First-principles data

1. C$_{12}$H$_{11}$Cl$_{3}$CoN$_{6}$ [P$\bar{1}$]: HSE06+D3(BJ) magnetization M 0.09 μB/atom
2. Rh7Si [Fm-3m]: PET-OMat-S (machine-learned potential) polycrystalline shear modulus in the Voigt-Reuss-Hill approximation 125.4 GPa, VRH-averaged elastic modulus E 321.2 GPa, elastic constant C$_{11}$ 360.9 GPa, elastic constant C$_{12}$ 185.6 GPa, elastic constant C$_{44}$ 159.4 GPa, isotropic Poisson ratio (VRH) 0.281
3. Na2ZnSiS4 [Pc], on the lattice of Ag2ZnSiS4: hybrid DFT (HSE06) calculated VBM–CBM gap 4.81 eV
4. Sr$_{3}$BaO$_{3}$ [Imm2]: vdW-DF3-opt2 (remark: doubtful: the gap is so narrow that the bands may be inverted) hole conductivity effective mass (directional harmonic mean) 0.493 m_e
5. Ta5W4Mo [P4/mmm], +3% uniaxial strain along [110]: EAM (force field) cell volume per atom 17.0 Å3/atom
6. SnHf$_{2}$O [Fdd2], at 8 GPa: DFT (PBEsol) calculated VBM–CBM gap 0.00 eV
7. Ac$_{2}$ZnO$_{4}$ [I4/mmm], +1% biaxial strain in the (001) plane: AK13 hole conductivity effective mass (directional harmonic mean) 0.777 m_e
8. PdBaS$_{2}$ [Cmcm], -3% biaxial strain in the (001) plane: SevenNet-0 (machine-learned potential) energy relative to the unstrained structure 11.88 meV per atom, mean in-plane normal stress in the tension-positive convention -2.625 GPa
9. ordered LiNbSe$_{1.5}$S$_{0.5}$ [P3m1]: hybrid DFT (HSE06) calculated VBM–CBM gap 1.04 eV
10. Ba$_{3}$PSb [Pmmn]: PET-OMAD-S (machine-learned potential) cell volume per atom 38.5 Å3/atom
11. Cu$_{3}$Pt$_{2}$Co [Pmmm], +1.5% biaxial strain in the (001) plane: DFT (PBEsol) longest Cu bond length in the first coordination shell 2.716 Å, strain component in the direction normal to (001) -1.208 %
12. ZrMgS$_{2}$ [P6$_{3}$/mmc], on the lattice of MgZrSe2: DFT (r2SCAN) elastic constant C$_{33}$ 141.7 GPa, elastic constant C$_{44}$ 37.18 GPa, isotropic Poisson ratio (VRH) 0.195, polycrystalline longitudinal sound velocity 5.602 km s⁻¹, polycrystalline shear wave velocity 3.449 km s⁻¹, Debye temperature from elastic constants 415.8 K